DFT results

Calculations on the Bi3InTe4(100) surface [#139] (t_film = 6.4 Å) with PBEsol yield a surface energy γ of 0.27 J/m^2. Calculations on a substitutional As impurity at the P site (As_P) in Nb5B2P [#69] (1 of 4 replaced) with HSE12 yield an electronic density of states near the Fermi level (within about 0.4 eV) of 0.187 states/eV per atom. Calculations on the Ga4NiTi5(110) surface [#123] (t_film = 3.9 Å) with r2SCAN yield a spin polarization near EF of 7.64 % and a maximum spin magnetic moment on a single atom of 0.935 μ_B. Calculations on the Pb2UTeO8(001) surface [#14] (t_film = 11.9 Å) with HSE06 yield an ionization potential of 6.61 eV. With r2SCAN, we obtain for GaIn5Sb6 [#25] an a-axis lattice constant of 4.587 Å, a b of 13.77 Å and a lattice parameter c of 6.479 Å. With N12, we obtain for the CoTa8(110) surface [#139] (t_film = 20.3 Å) an E_vac − EF of 4.53 eV. Calculations on the Si3CGe2(11-20) surface [#156] (t_film = 5.5 Å) with LDA yield an E_vac − EF of 5.07 eV. Calculations on a substitutional Mn impurity at the Cu site (Mn_Cu) in L12 Cu3Au (1 of 24 replaced) with PBEsol yield an electronic density of states near the Fermi level (within about 0.4 eV) of 0.330 states/eV per atom, a spin polarization near EF of -9.68 %, a net spin magnetisation per cell of 3.901 μ_B and a maximum spin magnetic moment on a single atom of 3.750 μ_B. Calculations on a neutral In-on-Ga antisite defect (In_Ga) in GaIn2NaF6 [#225] (supercell size: 40 atoms, reference: pure elements) with PBEsol yield a defect formation energy of 1.00 eV. Calculations on a substitutional Au impurity at the Be site (Au_Be) in BeNaP [#187] (1 of 12 replaced) with r2SCAN yield an a-axis lattice constant of 3.699 Å, a lattice parameter c of 4.469 Å, a mean dopant–neighbour distance over the 3 closest atoms of 2.368 Å and an atomic volume change ΔΩ/Ω0 of 2.230 %. Calculations on a neutral Pt vacancy (V_Pt) (site 3 of 4) in Pt9Zr2Y [#123] (supercell size: 24 atoms, reference: pure elements) with r2SCAN yield a defect formation energy of 2.31 eV. Calculations on the (101) surface of Pt4PdZn5 [P4/mmm] (11.2 Å film) with PBEsol yield an E_vac − EF of 4.50 eV.